Relaxed structures from a DFT study of these cases:
- C on O's site with added F near the interface of amorphous HfO2 on amorphous InGaZnO4
- C on O's site near the interface of amorphous HfO2 on amorphous InGaZnO4

They can include metastable forms and reference structures, such as a clean host or a free molecule. Learned potentials proposed many of the starting structures, and made any amorphous part.

A periodic cell (CGa20Hf40In20O159Zn20, charge +3, net moment 1 μB), relaxed in r2SCAN:
260
Lattice="11 0 0 0 11 0 0 0 26.3517" pbc="T T T"
O 7.909 1.099 0.066
O 6.085 8.472 0.09
In 1.736 9.377 0.261
O 4.423 5.736 0.442
O 5.22 0.127 0.489
Ga 0.875 4.385 0.723
O 3.469 8.337 0.655
In 9.578 2.191 0.894
O 10.408 5.661 0.901
Zn 5.246 2.058 0.957
O 0.242 8.015 1.144
O 7.673 9.834 1.54
O 7.232 5.516 1.584
Zn 7.013 7.564 1.552
In 4.882 9.621 1.849
In 1.922 1.099 1.942
In 9.732 9.574 1.885
O 0.772 10.349 1.898
O 0.754 2.872 1.981
O 1.863 5.414 1.992
Zn 7.265 0.63 2.106
In 3.631 6.684 2.138
O 3.697 2.224 2.205
Ga 9.011 5.578 2.254
O 8.801 7.514 2.324
O 6.585 2.483 2.361
Ga 0.68 6.824 2.509
O 9.264 3.74 2.604
Zn 6.117 4.309 2.595
O 9.21 0.984 2.732
O 5.375 7.78 2.743
Zn 3.002 3.871 2.86
O 3.263 10.517 2.857
O 2.041 7.868 3.16
O 4.581 5.01 3.452
O 5.918 10.888 3.505
Ga 1.702 9.668 3.609
Zn 4.314 1.028 3.714
Zn 8.164 2.538 3.717
O 10.493 5.989 3.68
In 0.13 3.885 3.794
O 10.326 9.323 3.957
O 1.272 0.636 4.132
O 7.709 5.903 4.375
In 9.098 7.644 4.522
In 10.216 0.42 4.604
O 2.046 3.994 4.55
In 5.789 6.993 4.618
Ga 6.832 10.284 4.967
O 3.729 6.815 5.124
O 7.197 8.519 5.083
O 10.256 2.628 5.186
O 7.014 3.025 5.181
O 3.827 1.806 5.426
O 8.282 0.37 5.454
O 2.141 9.466 5.484
In 3.664 4.749 5.574
Ga 7.365 4.72 5.734
In 2.091 0.688 6.098
Zn 5.555 2.093 6.067
Ga 3.055 8.049 6.249
O 5.72 5.432 6.254
O 6.042 0.042 6.513
O 9.847 7.655 6.531
O 0 10.769 6.517
Zn 0.444 8.851 6.674
Ga 10.642 3.096 6.92
O 4.744 8.489 6.984
O 8.57 4.788 7.128
Ga 7.832 0.948 7.167
O 0.21 4.799 7.288
Ga 9.882 6.085 7.442
O 1.773 7.487 7.446
O 3.294 4.513 7.609
Zn 5.589 6.837 7.615
Ga 4.889 10.171 7.649
O 1.048 1.987 7.658
O 9.241 2.147 7.783
O 6.556 2.217 7.825
O 3.18 10.866 7.763
Zn 1.78 5.657 8.112
In 10.566 0.483 8.417
O 7.355 6.843 8.485
O 8.378 10.765 8.586
In 7.777 3.671 8.748
In 7.954 8.725 8.808
O 0.74 9.678 8.887
Zn 5.392 1.626 9.249
Zn 2.04 2.345 9.249
Ga 4.218 4.569 9.238
O 10.421 6.619 9.212
O 4.577 6.487 9.258
Ga 2.487 10.143 9.329
O 5.476 10.694 9.339
O 3.913 2.732 9.657
O 6.096 4.427 9.743
Ga 0.106 8.271 9.886
O 3.638 8.882 10.027
O 2.484 5.437 10.143
O 9.239 3.892 10.175
O 10.29 1.008 10.428
In 6.389 6.437 10.432
O 9.427 8.905 10.357
O 2.341 0.558 10.468
Ga 9.764 5.597 10.609
Ga 3.24 7.122 10.552
O 6.706 8.59 10.672
In 8.484 0.066 10.81
Ga 5.163 9.595 10.833
O 6.668 1.551 10.877
O 1.459 2.995 10.992
O 1.455 7.852 11.047
O 8.274 6.285 11.438
In 10.454 2.886 11.566
Zn 0.908 0.299 11.781
In 3.576 2.005 11.75
Ga 1.86 4.688 11.845
C 5.898 1.603 11.917
O 10.959 5.071 11.887
O 4.71 6.796 11.966
O 3.563 4.035 12.263
In 8.752 8.272 12.324
O 0.08 9.772 12.548
O 4.79 9.801 12.618
O 8.237 10.264 12.653
Ga 1.001 8.176 12.87
O 6.46 1.446 13.028
Ga 4.624 5.251 13.028
O 10.632 1.491 13.054
O 2.443 1.006 13.234
Zn 7.825 5.412 13.2
O 1.982 6.359 13.22
O 10.377 7.333 13.369
Zn 5.666 8.246 13.421
O 6.219 4.462 13.457
O 1.124 3.797 13.718
O 7.403 7.427 13.705
Zn 9.824 10.803 13.737
Zn 3.327 10.283 13.857
O 9.296 4.583 14.076
Hf 0.114 5.556 14.121
O 2.062 8.716 14.318
Hf 1.099 1.992 14.501
O 4.238 5.479 14.854
Hf 6.716 1.2 15.005
Hf 2.996 7.096 15.16
O 4.79 8.188 15.178
O 8.463 0.229 15.263
O 0.306 0.11 15.405
O 4.965 2.297 15.415
Zn 8.338 7.112 15.399
Hf 5.758 4.22 15.561
O 10.393 2.571 15.677
O 7.496 2.914 15.672
O 1.488 5.831 15.74
O 3.047 10.665 15.721
O 5.656 10.821 15.918
O 9.972 6.109 15.966
O 2.295 2.333 16.134
O 7.212 5.582 16.059
Hf 9.087 4.186 16.183
Hf 9.751 0.919 16.588
O 7.73 8.48 16.619
Hf 1.383 9.849 16.678
Hf 4.031 1.077 16.798
Hf 5.82 8.953 16.752
O 2.478 7.991 17.022
O 10.819 8.323 17.076
Hf 0.572 6.482 17.435
O 5.362 4.316 17.508
O 10.922 4.3 17.455
Hf 1.768 3.409 17.753
O 5.219 7.342 17.87
O 10.623 10.638 17.9
O 8.348 4.522 18.034
O 5.684 1.409 18.069
O 2.442 10.786 18.093
O 9.312 2.022 18.22
Hf 6.742 5.915 18.238
Hf 9.123 8.824 18.184
O 3.391 2.359 18.458
O 2.121 5.297 18.538
O 5.117 9.842 18.511
O 8.099 10.55 18.479
O 0.886 2.208 18.998
O 8.126 7.228 19.025
Hf 3.624 8.432 19.038
Hf 5.207 3.173 19.23
Hf 9.909 3.83 19.266
O 10.592 6.089 19.25
O 1.644 7.859 19.586
Hf 9.704 0.556 19.66
Hf 6.309 0.271 19.753
Hf 2.529 0.881 19.857
O 5.919 5.171 19.854
O 9.984 8.855 20.008
O 6.86 2.421 20.156
Hf 1.416 5.867 20.407
O 4.551 1.259 20.452
O 8.677 4.817 20.525
O 3.002 9.912 20.503
O 0.536 0.16 20.616
O 4.282 7.51 20.606
O 9.668 2.306 20.753
O 4.135 3.82 20.846
O 0.443 4.17 20.792
O 8.148 0.164 20.893
Hf 9.279 6.736 20.876
Hf 0.78 9.136 21.067
O 5.99 9.94 21.42
O 2.26 2.05 21.522
Hf 7.584 3.538 21.686
Hf 4.716 5.674 21.667
O 0.197 7.07 21.711
O 7.893 7.854 21.79
Hf 0.367 2.38 21.92
O 2.575 5.97 22.017
O 6.579 5.19 22.347
Hf 4.203 9.25 22.271
Hf 4.155 2.354 22.387
Hf 7.929 9.793 22.381
O 2.118 8.72 22.572
O 10.098 9.568 22.569
O 9.043 5.751 22.837
O 4.022 0.227 22.852
O 6.209 2.437 22.861
O 5.108 7.428 23.059
O 8.781 2.952 23.211
O 4.191 4.314 23.255
O 0.577 0.899 23.458
Hf 7.309 6.759 23.539
Hf 1.574 7.002 23.49
O 0.472 3.496 23.551
O 8.539 0.161 24
O 7.302 8.797 24.098
O 3.3 2.133 24.338
Hf 9.727 4.486 24.331
Hf 10.419 10.462 24.378
O 3.994 9.286 24.483
O 6.139 0.349 24.579
Hf 7.363 2.022 24.555
O 0.142 6.069 24.617
O 2.988 6.385 24.723
Hf 4.147 0.255 24.893
O 5.933 5.923 24.872
O 0.651 8.674 24.888
Hf 1.229 2.095 25.026
Hf 4.025 4.384 25.226
O 8.538 6.366 25.245
Hf 4.628 7.47 25.305
O 8.277 3.631 25.562
O 5.607 3.121 25.725
Hf 7.31 10.073 25.791
O 10.828 0.826 25.941
O 10.761 3.382 25.919
Hf 10.19 7.316 25.878
O 9.33 9.287 25.904
O 2.282 3.724 26.037
O 2.41 0.419 26.135
Zn 6.942 4.892 26.148

A periodic cell (CGa20Hf40In20O159Zn20, charge +2), relaxed in r2SCAN:
260
Lattice="11 0 0 0 11 0 0 0 26.3517" pbc="T T T"
O 7.798 1.062 0.061
O 6.022 8.413 0.094
In 1.701 9.33 0.22
O 5.157 0.087 0.445
O 4.364 5.707 0.441
Ga 0.845 4.356 0.715
O 3.419 8.287 0.664
In 9.474 2.193 0.864
O 10.357 5.614 0.919
Zn 5.222 2.013 0.973
O 0.218 7.98 1.115
O 7.599 9.79 1.537
Zn 7.004 7.575 1.582
O 7.192 5.49 1.66
In 4.84 9.587 1.819
In 1.881 1.073 1.904
In 9.696 9.616 1.853
O 0.756 10.315 1.854
O 0.753 2.874 1.99
O 1.839 5.391 1.976
Zn 7.251 0.607 2.088
O 3.662 2.188 2.189
In 3.617 6.644 2.179
Ga 8.98 5.543 2.3
O 8.811 7.504 2.295
O 6.578 2.445 2.377
Ga 0.649 6.793 2.474
O 9.251 0.878 2.612
O 9.211 3.684 2.671
Zn 6.12 4.262 2.707
O 5.358 7.766 2.752
O 3.224 10.48 2.824
Zn 2.948 3.818 2.866
O 1.989 7.841 3.155
O 5.859 10.88 3.449
O 4.522 4.942 3.455
Ga 1.656 9.644 3.574
Zn 4.249 0.985 3.7
O 10.472 5.956 3.659
Zn 8.106 2.479 3.812
In 0.117 3.869 3.798
O 10.343 9.35 3.927
O 1.273 0.649 4.085
O 7.717 5.99 4.418
In 9.143 7.663 4.497
In 10.233 0.432 4.569
O 2.029 4.01 4.577
In 5.823 7.155 4.677
Ga 6.846 10.377 4.889
O 3.729 6.881 5.012
O 7.283 8.641 5.002
O 6.875 3.224 5.149
O 8.196 0.685 5.194
O 10.286 2.622 5.218
O 3.825 1.747 5.423
O 2.14 9.484 5.448
In 3.673 4.845 5.527
Ga 7.341 4.854 5.811
In 2.084 0.67 6.08
Zn 5.532 2.147 6.061
Ga 3.061 8.07 6.19
O 5.721 5.637 6.286
O 10.002 7.584 6.415
O 6.077 0.085 6.455
O 0.053 10.806 6.484
Zn 0.456 8.869 6.676
Ga 10.736 3.066 6.946
O 4.771 8.549 6.851
Ga 7.889 0.982 7.05
O 0.208 4.787 7.32
O 8.47 4.964 7.264
O 1.836 7.5 7.426
Ga 9.919 6.124 7.461
O 3.337 4.544 7.553
Ga 4.931 10.199 7.589
O 1.09 1.948 7.677
Zn 5.671 7.011 7.677
O 6.604 2.209 7.785
O 9.268 2.19 7.785
O 3.225 10.874 7.759
O 8.622 10.546 7.926
Zn 1.803 5.669 8.1
In 10.513 0.426 8.438
O 7.303 7.399 8.61
In 7.842 3.607 8.791
O 0.762 9.652 8.909
Zn 5.449 1.592 9.217
Zn 2.147 2.281 9.223
Ga 4.306 4.611 9.157
O 10.489 6.643 9.214
O 4.588 6.531 9.256
In 7.795 9.254 9.296
Ga 2.511 10.13 9.306
O 5.624 10.623 9.308
O 3.997 2.768 9.603
O 6.193 4.589 9.582
Ga 0.139 8.27 9.976
O 3.688 8.901 10.008
O 2.485 5.464 10.09
O 9.307 3.938 10.188
In 6.45 6.544 10.412
O 2.52 0.545 10.465
O 10.472 0.967 10.465
Ga 9.806 5.658 10.626
Ga 3.268 7.134 10.559
O 9.518 8.864 10.58
O 6.596 2.075 10.797
O 1.502 2.942 10.938
Ga 5.116 9.662 10.919
O 1.526 7.881 11.125
O 6.635 8.611 11.074
In 8.515 0.221 11.225
In 10.498 2.872 11.512
O 8.312 6.318 11.45
Zn 1.015 0.33 11.731
Ga 1.891 4.604 11.714
In 3.716 2.007 11.764
C 5.995 1.834 11.889
O 0.051 5.138 11.865
O 4.688 6.817 11.964
O 3.625 4.077 12.15
In 8.78 8.345 12.489
O 0.309 9.87 12.701
O 4.735 9.854 12.693
O 6.734 1.532 12.88
Ga 4.66 5.266 12.994
Ga 1.101 8.231 12.989
O 10.702 1.583 13.105
O 2.569 1.014 13.239
Zn 7.899 5.428 13.187
O 8.412 10.323 13.173
O 6.273 4.495 13.373
O 2.052 6.54 13.409
O 10.456 7.38 13.428
Zn 5.675 8.244 13.385
O 1.3 3.898 13.575
O 7.412 7.404 13.745
Zn 3.387 10.321 14.014
Zn 10.129 10.83 13.989
O 9.388 4.606 14.057
Hf 0.18 5.573 14.122
Hf 1.269 2.114 14.399
O 2.047 8.777 14.607
O 4.3 5.414 14.83
Hf 7.117 1.113 14.868
O 5.261 2.23 15.167
Hf 3.047 6.974 15.223
O 4.777 8.181 15.155
Zn 8.346 7.155 15.434
O 0.62 0.215 15.504
O 7.665 2.952 15.539
Hf 5.894 4.167 15.465
O 8.88 0.493 15.552
O 10.838 2.822 15.777
O 1.512 5.646 15.834
O 5.967 10.861 15.846
O 2.627 2.496 15.892
O 3.335 10.618 15.942
O 7.263 5.583 16.023
O 10.007 6.155 15.968
Hf 9.126 4.267 16.205
Hf 1.48 9.651 16.547
Hf 4.288 1.251 16.615
O 7.673 8.509 16.625
Hf 5.752 9.023 16.739
Hf 10.243 1.141 16.835
O 2.48 7.799 17.078
O 10.841 8.337 17.092
O 5.354 4.234 17.401
Hf 1.699 3.409 17.456
Hf 0.569 6.473 17.499
O 10.824 4.353 17.591
O 5.181 7.36 17.834
O 8.267 4.526 18.014
O 10.321 10.567 18.036
O 5.675 1.438 18.064
Hf 6.648 5.928 18.205
Hf 9.038 8.843 18.18
O 2.234 10.294 18.238
O 9.188 2.029 18.298
O 3.3 2.327 18.331
O 0.854 1.861 18.359
O 2.063 5.191 18.541
O 5.005 9.867 18.499
O 7.85 10.392 18.729
O 8.056 7.188 19.005
Hf 3.488 8.465 19.013
Hf 5.087 3.178 19.189
Hf 9.753 3.853 19.308
O 10.522 6.072 19.306
O 1.553 7.757 19.594
Hf 9.459 0.513 19.734
Hf 2.409 0.797 19.681
Hf 6.175 0.228 19.797
O 5.758 5.185 19.785
O 9.885 8.753 20.044
O 6.719 2.438 20.165
O 4.402 1.228 20.37
Hf 1.338 5.757 20.398
O 0.364 0.174 20.58
O 8.545 4.823 20.553
O 4.168 7.538 20.621
O 2.866 9.892 20.561
O 0.427 3.99 20.658
O 9.561 2.298 20.79
O 4.01 3.806 20.816
Hf 9.191 6.756 20.873
Hf 0.695 9.1 21.037
O 7.968 0.245 21.053
O 2.144 1.958 21.363
O 5.873 9.885 21.43
Hf 4.602 5.67 21.636
Hf 7.456 3.5 21.708
O 0.113 6.999 21.732
O 7.78 7.826 21.807
Hf 0.281 2.253 21.9
O 2.482 5.926 22.016
Hf 4.02 2.311 22.32
O 6.461 5.167 22.311
Hf 4.086 9.197 22.26
Hf 7.806 9.764 22.427
O 1.994 8.68 22.577
O 9.988 9.541 22.558
O 3.934 0.19 22.821
O 6.063 2.401 22.849
O 8.936 5.709 22.868
O 5.012 7.382 23.072
O 4.088 4.278 23.23
O 8.609 2.927 23.27
O 0.522 0.824 23.446
O 0.338 3.421 23.511
Hf 7.209 6.71 23.532
Hf 1.468 6.959 23.484
O 8.455 0.089 24.042
O 7.208 8.733 24.123
O 3.17 2.087 24.261
Hf 9.628 4.437 24.347
Hf 10.336 10.409 24.377
O 6.062 0.282 24.527
O 3.886 9.256 24.495
Hf 7.2 2.014 24.586
O 0.043 6.02 24.627
O 2.903 6.353 24.721
Hf 4.066 0.235 24.851
O 5.843 5.841 24.865
O 0.561 8.623 24.881
Hf 1.145 2.06 25.007
Hf 3.977 4.354 25.2
O 8.437 6.318 25.282
Hf 4.545 7.428 25.311
O 8.2 3.59 25.643
O 5.508 3.009 25.675
Hf 7.228 10.038 25.787
O 10.734 0.805 25.918
O 10.706 3.361 25.921
Hf 10.11 7.272 25.904
O 9.258 9.246 25.921
O 2.228 3.683 26.004
O 2.336 0.4 26.106
Zn 6.942 4.968 26.189

A periodic cell (CGa20Hf40In20O159Zn20), relaxed in r2SCAN:
260
Lattice="11 0 0 0 11 0 0 0 26.3517" pbc="T T T"
O 7.889 1.105 0.066
O 6.03 8.43 0.098
In 1.698 9.349 0.241
O 4.347 5.731 0.434
O 5.211 0.111 0.465
Ga 0.801 4.361 0.697
O 3.419 8.311 0.668
In 9.593 2.106 0.941
O 10.319 5.6 0.873
Zn 5.218 2.042 0.985
O 0.172 7.976 1.145
Zn 6.968 7.499 1.548
O 7.622 9.8 1.535
O 7.164 5.433 1.652
In 4.873 9.591 1.817
In 1.887 1.07 1.906
O 1.808 5.399 1.947
In 9.685 9.547 1.9
O 0.747 10.306 1.882
O 0.687 2.839 1.956
Zn 7.258 0.617 2.065
O 3.651 2.201 2.197
Ga 8.966 5.511 2.243
In 3.614 6.658 2.171
O 8.742 7.45 2.336
O 6.579 2.425 2.382
Ga 0.639 6.796 2.497
O 9.241 0.862 2.689
O 9.185 3.667 2.676
Zn 2.928 3.846 2.8
Zn 6.144 4.222 2.808
O 5.364 7.757 2.756
O 3.244 10.515 2.782
O 1.991 7.845 3.136
O 4.504 4.944 3.432
O 5.86 10.871 3.429
O 10.45 5.939 3.646
Ga 1.725 9.657 3.571
Zn 4.272 1.01 3.724
In 0.062 3.833 3.8
Zn 8.114 2.418 3.864
O 10.281 9.279 3.963
O 1.243 0.633 4.094
O 1.981 4.004 4.492
O 7.653 5.906 4.532
In 9.103 7.577 4.543
In 10.223 0.356 4.626
In 5.809 7.106 4.697
Ga 6.846 10.345 4.857
O 3.721 6.906 4.967
O 7.253 8.601 5.011
O 6.75 3.118 5.105
O 10.22 2.589 5.216
O 8.203 0.6 5.265
O 3.792 1.752 5.44
O 2.29 9.535 5.374
In 3.599 4.859 5.459
Ga 7.216 4.694 5.867
In 2.068 0.635 6.089
Zn 5.451 2.103 6.243
Ga 3.084 8.089 6.176
O 5.611 5.526 6.306
O 6.025 0.042 6.389
O 9.831 7.533 6.522
O 0.045 10.703 6.522
Zn 0.341 8.791 6.782
O 4.824 8.415 6.934
Ga 10.653 3.052 6.957
Ga 7.801 0.86 7.122
O 8.285 4.683 7.345
O 1.78 7.569 7.339
O 2.991 4.762 7.392
O 10.868 4.814 7.362
Ga 4.898 10.154 7.528
O 1.043 1.928 7.627
Ga 9.438 6.141 7.647
Zn 5.75 6.856 7.739
O 3.157 10.708 7.709
O 9.263 2.044 7.778
O 6.59 2.125 7.874
Zn 1.423 5.775 7.971
O 8.583 10.44 8.012
In 10.505 0.37 8.496
O 7.619 6.957 8.473
O 0.704 9.544 8.92
In 8.008 3.345 8.981
Ga 3.844 4.596 9.012
O 4.007 2.791 9.103
In 8.011 8.872 9.135
O 5.663 10.651 9.124
Zn 2.174 2.105 9.173
O 4.784 6.188 9.314
O 10.448 6.619 9.274
Ga 2.482 9.968 9.286
Zn 5.584 1.649 9.59
O 3.771 8.748 9.845
O 2.363 5.477 9.957
Ga 0.127 8.231 10.092
O 6.548 4.165 10.231
O 2.481 0.417 10.366
O 9.472 3.821 10.422
O 10.192 0.877 10.466
In 6.529 6.25 10.579
Ga 3.253 7.076 10.555
O 6.646 8.406 10.647
O 9.498 8.853 10.617
Ga 5.267 9.624 10.594
Ga 9.854 5.596 10.724
O 1.59 2.667 10.955
In 8.131 0.582 11.055
O 1.595 7.906 11.139
Zn 0.839 0.702 11.54
Ga 1.736 4.368 11.582
O 8.388 6.284 11.585
In 3.746 1.931 11.66
Zn 6.272 3.04 11.854
O 3.545 4.15 11.944
O 0.204 5.342 11.904
O 4.624 6.855 11.936
In 9.682 3.079 12.403
In 8.723 8.366 12.533
C 5.091 10.304 12.453
O 0.603 10.04 12.612
O 7.814 2.116 12.714
O 8.376 10.449 12.87
Ga 4.397 5.323 12.961
Ga 1.163 8.361 13.029
O 4.163 9.57 12.999
O 5.752 0.118 13.111
O 10.85 1.611 13.208
O 6.109 4.55 13.154
O 2.763 1.084 13.361
O 10.505 7.519 13.389
Zn 5.429 7.992 13.514
O 1.363 3.959 13.579
Zn 7.808 5.688 13.599
O 2.117 6.772 13.563
O 7.212 7.539 13.622
Zn 10.229 10.749 13.703
O 9.477 4.554 13.881
Hf 0.303 5.685 14.097
Hf 1.471 2.175 14.445
Zn 3.034 10.459 14.422
Hf 7.422 0.861 14.517
O 4.25 5.531 14.789
O 1.863 8.893 14.888
O 5.694 2.27 15.068
O 4.717 8.19 15.277
O 9.058 10.879 15.274
Hf 5.706 4.237 15.373
Hf 2.981 7.134 15.422
O 7.397 5.176 15.541
O 0.807 0.345 15.623
O 8.469 2.337 15.564
O 10.197 5.975 15.834
O 2.909 2.606 15.875
O 0.114 2.832 15.89
O 1.647 5.608 15.871
O 6.31 10.88 15.88
Hf 9.177 4.238 16.148
O 3.719 10.639 16.216
Hf 10.027 1.166 16.481
Hf 4.599 1.352 16.569
Hf 5.677 9.171 16.791
Hf 1.113 9.68 16.817
O 7.346 8.104 16.966
O 2.254 7.84 17.224
O 10.647 8.215 17.155
O 5.43 4.332 17.328
Hf 0.502 6.376 17.436
Hf 1.754 3.368 17.474
O 10.845 4.335 17.637
O 10.388 10.6 17.799
O 8.264 4.68 17.891
O 4.919 7.439 17.883
O 5.86 1.528 18.102
Hf 6.632 6.174 18.132
O 9.312 2.024 18.201
Hf 8.906 8.771 18.16
O 3.47 2.34 18.292
O 2.171 10.277 18.353
O 1.018 1.983 18.637
O 2.051 5.159 18.573
O 5.069 9.936 18.639
O 7.902 10.449 18.612
Hf 3.455 8.533 19.054
Hf 5.197 3.283 19.181
O 8.02 7.207 19.204
Hf 9.745 3.833 19.27
O 10.527 6.129 19.31
Hf 9.588 0.493 19.593
Hf 2.523 0.878 19.681
O 5.744 5.376 19.695
Hf 6.259 0.277 19.805
O 1.6 7.807 19.758
O 9.902 8.885 19.987
O 6.81 2.595 20.206
O 4.526 1.321 20.406
Hf 1.322 5.784 20.384
O 8.55 4.838 20.495
O 0.412 0.198 20.596
O 2.932 9.984 20.637
O 9.63 2.256 20.694
O 0.352 4.056 20.724
O 4.209 7.652 20.69
O 4.111 3.872 20.799
Hf 9.204 6.733 20.892
O 8.079 0.216 20.953
Hf 0.7 9.161 21.07
O 2.21 2.014 21.385
O 5.949 9.956 21.49
Hf 4.615 5.765 21.596
Hf 7.525 3.616 21.77
O 0.091 7.019 21.775
Hf 0.307 2.257 21.852
O 7.867 7.851 21.877
O 2.497 5.956 21.99
Hf 4.085 2.375 22.322
O 6.449 5.256 22.279
Hf 4.122 9.265 22.27
Hf 7.864 9.804 22.404
O 2.02 8.716 22.614
O 10.049 9.553 22.58
O 8.875 5.596 22.846
O 3.994 0.269 22.852
O 6.137 2.483 22.9
O 5.034 7.43 23.107
O 8.753 2.848 23.208
O 4.1 4.323 23.215
O 0.562 0.83 23.446
O 0.399 3.413 23.51
Hf 1.482 6.982 23.451
Hf 7.202 6.753 23.569
O 8.5 0.13 24.027
O 7.215 8.798 24.121
O 3.228 2.155 24.306
Hf 9.67 4.42 24.312
Hf 10.38 10.42 24.384
Hf 7.327 2.002 24.545
O 3.921 9.31 24.514
O 6.108 0.338 24.563
O 0.049 6.029 24.599
O 2.904 6.372 24.713
Hf 4.112 0.281 24.873
O 5.84 5.872 24.878
O 0.585 8.637 24.902
Hf 1.173 2.076 24.987
Hf 3.947 4.371 25.179
O 8.441 6.435 25.248
Hf 4.538 7.451 25.304
O 8.152 3.68 25.486
O 5.512 3.105 25.75
Hf 7.255 10.052 25.79
O 10.808 0.784 25.936
O 10.673 3.327 25.911
Hf 10.119 7.285 25.874
O 9.279 9.272 25.916
O 2.197 3.716 26.006
O 2.379 0.413 26.125
Zn 6.784 4.832 26.215
